Q: What does RPBE give for GeTe in R3m (polar rhombohedral structure, in shear on (0001) along [-12-10], other stresses relaxed) (remark: past the peak, where the crystal may have given way)?
A: The shear component of the Cauchy stress at an imposed shear strain of 7.4% is 0.59 GPa.

Task: estimate the RPBE result for NiGe in Pnma (MnP-type structure, axes b < a < c, in shear on (010) along [001], other stresses relaxed).
Answer: shear component of the Cauchy stress at an imposed shear strain of 11.4% 4.55 GPa, shear component of the Cauchy stress at an imposed shear strain of 11.8% 4.49 GPa, shear component of the Cauchy stress at an imposed shear strain of 12.2% 4.33 GPa and shear component of the Cauchy stress at an imposed shear strain of 14% 3.44 GPa

Q: What does DFT (r2SCAN) give for PtAl₂ in Fm-3m (fluorite, sheared on the (111) plane in the [-1-12] direction, all other stresses relaxed to zero) (remark: past the first instability in r2SCAN)?
A: The shear component of the Cauchy stress at an imposed shear strain of 10.5% is 2.65 GPa, the shear component of the Cauchy stress at an imposed shear strain of 11.8% is 2.75 GPa, the shear component of the Cauchy stress at an imposed shear strain of 12.9% is 2.71 GPa, the shear component of the Cauchy stress at an imposed shear strain of 14% is 2.58 GPa and the shear component of the Cauchy stress at an imposed shear strain of 17.5% is 1.54 GPa.

Task: estimate the RPBE result for InP in P6₃mc (wurtzite phase, under pure shear stress on the (0001) plane in the [2-1-10] direction).
Answer: shear component of the Cauchy stress at an imposed shear strain of 1.4% 0.37 GPa, shear component of the Cauchy stress at an imposed shear strain of 3.5% 0.89 GPa, shear component of the Cauchy stress at an imposed shear strain of 7% 1.75 GPa, shear component of the Cauchy stress at an imposed shear strain of 10.5% 2.56 GPa, shear component of the Cauchy stress at an imposed shear strain of 14% 3.30 GPa and shear component of the Cauchy stress at an imposed shear strain of 17.5% 3.94 GPa

Task: estimate the DFT (PBEsol) result for TaAl₃ in I4/mmm (D0₂₂, shear on (001) in the [010] direction under P = 8 GPa, remaining stresses relaxed, stress and strain relative to the hydrostatic reference).
Answer: shear component of the Cauchy stress at an imposed shear strain of 1.4% 1.82 GPa, shear component of the Cauchy stress at an imposed shear strain of 3.5% 4.51 GPa, shear component of the Cauchy stress at an imposed shear strain of 7% 8.78 GPa, shear component of the Cauchy stress at an imposed shear strain of 10.5% 12.6 GPa, shear component of the Cauchy stress at an imposed shear strain of 14% 15.9 GPa and shear component of the Cauchy stress at an imposed shear strain of 17.5% 18.3 GPa

Q: What does RPBE give for Ni₂Al₃ in P-3m1 (D5₁₃ structure, (11-20)[0001] shear, all other stress components relaxed) (remark: the indices depend on the axes' setting, which may be turned 180° about c from the usual one)?
A: The shear component of the Cauchy stress at an imposed shear strain of 1.4% is 1.19 GPa, the shear component of the Cauchy stress at an imposed shear strain of 3.5% is 2.94 GPa, the shear component of the Cauchy stress at an imposed shear strain of 7% is 5.70 GPa, the shear component of the Cauchy stress at an imposed shear strain of 10.5% is 8.13 GPa, the shear component of the Cauchy stress at an imposed shear strain of 14% is 10.1 GPa and the shear component of the Cauchy stress at an imposed shear strain of 17.5% is 11.4 GPa.

Q: What does DFT (r2SCAN) give for Ga₂O₃ in R-3c (corundum phase, relaxed shear deformation on the (0001) plane in the [1-100] direction)?
A: The shear component of the Cauchy stress at an imposed shear strain of 1.4% is 1.20 GPa, the shear component of the Cauchy stress at an imposed shear strain of 3.5% is 2.89 GPa, the shear component of the Cauchy stress at an imposed shear strain of 7% is 5.47 GPa, the shear component of the Cauchy stress at an imposed shear strain of 10.5% is 7.62 GPa, the shear component of the Cauchy stress at an imposed shear strain of 14% is 9.04 GPa and the shear component of the Cauchy stress at an imposed shear strain of 14.9% is 9.21 GPa.

Q: What does DFT (PBEsol) give for Ag in Fm-3m (pure shear stress on the (111) plane in the [1-10] direction)?
A: The shear component of the Cauchy stress at an imposed shear strain of 1.4% is 0.32 GPa, the shear component of the Cauchy stress at an imposed shear strain of 3.5% is 0.78 GPa, the shear component of the Cauchy stress at an imposed shear strain of 7% is 1.40 GPa, the shear component of the Cauchy stress at an imposed shear strain of 10.5% is 1.75 GPa, the shear component of the Cauchy stress at an imposed shear strain of 12.2% is 1.79 GPa and the shear component of the Cauchy stress at an imposed shear strain of 14% is 1.78 GPa.